Relaxed structures from a DFT study of these cases:
- the Ta-Ta pair (Ta on Cu's site) in Cu (Fm-3m); 108-site supercell
- Ta on Cu's site in Cu (Fm-3m); 108-site supercell

They can include metastable forms, forms that only their symmetry keeps from distorting, and reference structures, such as a clean host or a free molecule. Many lattices were held, and may come from another functional. Learned potentials proposed many of the starting structures, and made any amorphous part.

A supercell with Ta in place of Cu and Ta in place of Cu (106 Cu and 2 Ta atoms), relaxed in r2SCAN:
108
Lattice="0 0 10.7158 10.7158 0 0 0 10.7158 0" pbc="T T T"
Cu 0.044 0.047 0
Cu 3.577 0 0
Ta 7.091 0.053 0
Cu 1.807 1.809 0
Cu 8.977 1.83 0
Cu 5.281 1.863 0
Cu 0.023 3.593 0
Cu 3.549 3.595 0
Cu 7.143 3.567 0
Cu 1.809 5.335 0
Cu 5.335 5.337 0
Cu 8.93 5.363 0
Cu 0.077 7.067 0
Cu 3.551 7.121 0
Cu 7.097 7.1 0
Cu 1.781 8.929 0
Cu 5.314 8.882 0
Ta 8.983 8.877 0
Cu 1.801 0.011 1.796
Cu 0.029 1.815 1.805
Cu 3.554 1.806 1.805
Cu 1.794 3.58 1.802
Cu 5.338 3.59 1.805
Cu 8.941 3.587 1.796
Cu 0.02 5.34 1.805
Cu 3.564 5.35 1.802
Cu 7.133 5.343 1.796
Cu 1.804 7.124 1.805
Cu 5.329 7.115 1.805
Cu 3.557 8.919 1.796
Cu 5.286 0.013 1.854
Cu 8.976 0.046 1.86
Cu 7.131 1.858 1.854
Cu 8.943 7.072 1.854
Cu 0.072 8.917 1.854
Cu 7.098 8.884 1.86
Cu 0.024 0.01 3.6
Cu 3.545 0.006 3.605
Cu 7.132 0.012 3.576
Cu 1.79 1.797 3.586
Cu 5.339 1.805 3.593
Cu 8.94 1.81 3.6
Cu 0.011 3.576 3.586
Cu 3.566 3.578 3.586
Cu 7.138 3.599 3.605
Cu 8.936 5.331 3.605
Cu 1.792 5.352 3.586
Cu 5.347 5.354 3.586
Cu 0.019 7.125 3.593
Cu 3.568 7.133 3.586
Cu 7.134 7.119 3.6
Cu 1.813 8.924 3.605
Cu 5.333 8.92 3.6
Cu 8.942 8.918 3.576
Cu 1.783 0.006 5.358
Cu 5.353 0.005 5.358
Cu 0.01 1.795 5.358
Cu 3.565 1.795 5.358
Cu 7.139 1.791 5.358
Cu 1.789 3.575 5.358
Cu 5.348 3.579 5.358
Cu 8.935 3.569 5.358
Cu 0.01 5.351 5.358
Cu 3.569 5.355 5.358
Cu 7.138 5.361 5.358
Cu 1.793 7.134 5.358
Cu 5.348 7.134 5.358
Cu 8.935 7.139 5.358
Cu 0.005 8.925 5.358
Cu 3.575 8.924 5.358
Cu 7.148 8.934 5.358
Cu 8.926 10.712 5.358
Cu 0.024 0.01 7.116
Cu 3.545 0.006 7.111
Cu 7.132 0.012 7.14
Cu 1.79 1.797 7.13
Cu 5.339 1.805 7.122
Cu 8.94 1.81 7.116
Cu 0.011 3.576 7.13
Cu 3.566 3.578 7.129
Cu 7.138 3.599 7.111
Cu 8.936 5.331 7.111
Cu 1.792 5.352 7.129
Cu 5.347 5.354 7.13
Cu 0.019 7.125 7.122
Cu 3.568 7.133 7.13
Cu 7.134 7.119 7.116
Cu 1.813 8.924 7.111
Cu 5.333 8.92 7.116
Cu 8.942 8.918 7.14
Cu 1.801 0.011 8.92
Cu 5.286 0.013 8.861
Cu 8.976 0.046 8.856
Cu 0.029 1.815 8.911
Cu 3.554 1.806 8.91
Cu 7.131 1.858 8.861
Cu 1.794 3.58 8.914
Cu 5.338 3.59 8.91
Cu 8.941 3.587 8.92
Cu 0.02 5.34 8.91
Cu 3.564 5.35 8.914
Cu 7.133 5.343 8.92
Cu 1.804 7.124 8.91
Cu 5.329 7.115 8.911
Cu 8.943 7.072 8.861
Cu 0.072 8.917 8.861
Cu 3.557 8.919 8.92
Cu 7.098 8.884 8.856

A supercell with Ta in place of Cu and Ta in place of Cu (106 Cu and 2 Ta atoms), relaxed in r2SCAN:
108
Lattice="0 0 10.7158 10.7158 0 0 0 10.7158 0" pbc="T T T"
Cu 0 0 0
Ta 3.574 0 0
Ta 7.142 0 0
Cu 1.745 1.829 0
Cu 8.971 1.829 0
Cu 5.358 1.89 0
Cu 0 3.607 0
Cu 3.551 3.594 0
Cu 7.165 3.594 0
Cu 1.781 5.358 0
Cu 5.358 5.358 0
Cu 8.935 5.358 0
Cu 0 7.108 0
Cu 3.551 7.122 0
Cu 7.165 7.122 0
Cu 5.358 8.826 0
Cu 1.745 8.886 0
Cu 8.971 8.886 0
Cu 1.745 0 1.829
Cu 8.971 0 1.829
Cu 0 1.804 1.804
Cu 3.556 1.842 1.842
Cu 7.16 1.842 1.842
Cu 1.77 3.591 1.802
Cu 5.358 3.606 1.811
Cu 8.946 3.591 1.802
Cu 0 5.358 1.798
Cu 3.561 5.358 1.792
Cu 7.155 5.358 1.792
Cu 1.77 7.125 1.802
Cu 5.358 7.109 1.811
Cu 8.946 7.125 1.802
Cu 0 8.912 1.804
Cu 3.556 8.874 1.842
Cu 7.16 8.874 1.842
Cu 5.358 0 1.89
Cu 0 0 3.607
Cu 3.551 0 3.594
Cu 7.165 0 3.594
Cu 1.77 1.802 3.591
Cu 5.358 1.811 3.606
Cu 8.946 1.802 3.591
Cu 0 3.583 3.583
Cu 3.564 3.597 3.597
Cu 7.152 3.597 3.597
Cu 1.778 5.358 3.582
Cu 5.358 5.358 3.587
Cu 8.938 5.358 3.582
Cu 0 7.133 3.583
Cu 3.564 7.119 3.597
Cu 7.152 7.119 3.597
Cu 1.77 8.914 3.591
Cu 5.358 8.904 3.606
Cu 8.946 8.914 3.591
Cu 1.781 0 5.358
Cu 5.358 0 5.358
Cu 8.935 0 5.358
Cu 0 1.798 5.358
Cu 3.561 1.792 5.358
Cu 7.155 1.792 5.358
Cu 1.778 3.582 5.358
Cu 5.358 3.587 5.358
Cu 8.938 3.582 5.358
Cu 0 5.358 5.358
Cu 3.563 5.358 5.358
Cu 7.153 5.358 5.358
Cu 1.778 7.134 5.358
Cu 5.358 7.129 5.358
Cu 8.938 7.134 5.358
Cu 0 8.918 5.358
Cu 3.561 8.924 5.358
Cu 7.155 8.924 5.358
Cu 0 0 7.108
Cu 3.551 0 7.122
Cu 7.165 0 7.122
Cu 1.77 1.802 7.125
Cu 5.358 1.811 7.109
Cu 8.946 1.802 7.125
Cu 0 3.583 7.133
Cu 3.564 3.597 7.119
Cu 7.152 3.597 7.119
Cu 1.778 5.358 7.134
Cu 5.358 5.358 7.129
Cu 8.938 5.358 7.134
Cu 0 7.133 7.133
Cu 3.564 7.119 7.119
Cu 7.152 7.119 7.119
Cu 1.77 8.914 7.125
Cu 5.358 8.904 7.109
Cu 8.946 8.914 7.125
Cu 5.358 0 8.826
Cu 1.745 0 8.886
Cu 8.971 0 8.886
Cu 0 1.804 8.912
Cu 3.556 1.842 8.874
Cu 7.16 1.842 8.874
Cu 1.77 3.591 8.914
Cu 5.358 3.606 8.904
Cu 8.946 3.591 8.914
Cu 0 5.358 8.918
Cu 3.561 5.358 8.924
Cu 7.155 5.358 8.924
Cu 1.77 7.125 8.914
Cu 5.358 7.109 8.904
Cu 8.946 7.125 8.914
Cu 0 8.912 8.912
Cu 3.556 8.874 8.874
Cu 7.16 8.874 8.874

A supercell with Ta in place of Cu and Ta in place of Cu (106 Cu and 2 Ta atoms), relaxed in r2SCAN:
108
Lattice="0 0 10.7158 10.7158 0 0 0 10.7158 0" pbc="T T T"
Cu 1.807 1.789 0.022
Cu 5.304 1.834 0.011
Cu 8.974 1.831 0.005
Cu 0.028 3.6 0.014
Cu 3.552 3.598 0.008
Cu 7.134 3.588 0.015
Cu 1.791 5.363 0.009
Cu 5.349 5.365 0.006
Cu 8.933 5.379 0.022
Cu 0.027 7.124 0.008
Cu 3.553 7.125 0.004
Cu 7.139 7.14 0.007
Cu 1.793 8.921 0.006
Cu 5.309 8.881 -0.001
Cu 8.978 8.876 0.011
Cu 0.016 10.706 0.015
Cu 3.569 10.71 0.007
Ta 7.134 10.706 0.017
Cu 0.019 1.799 1.801
Cu 3.562 1.798 1.792
Cu 7.143 1.834 1.829
Cu 1.793 3.586 1.793
Cu 5.339 3.596 1.798
Cu 8.943 3.591 1.801
Cu 0.014 5.365 1.793
Cu 3.564 5.364 1.792
Cu 7.137 5.364 1.789
Cu 1.792 7.136 1.792
Cu 5.341 7.13 1.795
Cu 8.942 7.134 1.792
Cu 0.024 8.911 1.798
Cu 3.558 8.913 1.795
Cu 7.138 8.875 1.831
Cu 1.792 10.709 1.789
Cu 5.303 10.71 1.831
Cu 8.978 10.715 1.829
Cu 1.81 1.792 3.558
Cu 5.326 1.799 3.563
Cu 8.941 1.798 3.59
Cu 0.019 3.591 3.566
Cu 3.564 3.586 3.572
Cu 7.13 3.604 3.581
Cu 1.792 5.364 3.572
Cu 5.344 5.366 3.572
Cu 8.936 5.382 3.558
Cu 0.014 7.136 3.572
Cu 3.566 7.138 3.572
Cu 7.138 7.12 3.586
Cu 1.794 8.916 3.572
Cu 5.339 8.911 3.578
Cu 8.943 8.898 3.563
Cu 0.032 10.702 3.581
Cu 3.548 10.71 3.586
Cu 7.132 10.704 3.554
Cu 0.055 1.792 5.313
Cu 7.096 1.787 5.315
Cu 1.8 3.589 5.349
Cu 5.334 3.591 5.345
Cu 8.935 3.627 5.313
Cu 0.017 5.371 5.349
Cu 0.019 8.905 5.345
Cu 7.131 8.911 5.342
Cu 5.339 10.703 5.342
Cu 8.931 10.667 5.315
Cu 3.566 1.793 5.355
Cu 3.566 5.366 5.352
Cu 7.132 5.368 5.352
Cu 1.794 7.138 5.352
Cu 5.344 7.137 5.35
Cu 8.936 7.138 5.355
Cu 3.565 8.916 5.35
Cu 1.796 10.703 5.352
Cu 1.789 1.791 7.137
Cu 5.342 1.796 7.129
Ta 8.94 1.796 7.127
Cu 0.049 3.62 7.145
Cu 3.565 3.581 7.137
Cu 7.096 3.626 7.133
Cu 1.805 5.377 7.139
Cu 5.331 5.378 7.136
Cu 8.935 5.361 7.137
Cu 0.009 7.137 7.137
Cu 3.567 7.139 7.135
Cu 7.141 7.122 7.122
Cu 1.806 8.903 7.136
Cu 5.33 8.902 7.13
Cu 8.94 8.913 7.129
Cu 0.054 10.668 7.133
Cu 3.55 10.713 7.122
Cu 7.099 10.671 7.139
Cu 3.555 1.801 8.92
Cu 7.093 1.837 8.93
Cu 1.802 3.592 8.937
Cu 5.325 3.605 8.93
Cu 0.02 5.374 8.937
Cu 3.563 5.367 8.93
Cu 7.129 5.375 8.94
Cu 1.795 7.135 8.93
Cu 5.338 7.128 8.923
Cu 8.945 7.127 8.92
Cu 0.033 8.897 8.93
Cu 3.556 8.91 8.923
Cu 7.136 8.867 8.897
Cu 1.803 10.701 8.94
Cu 5.295 10.707 8.897
Cu 8.981 10.665 8.93
Cu 0.063 1.794 8.962
Cu 8.938 3.635 8.962
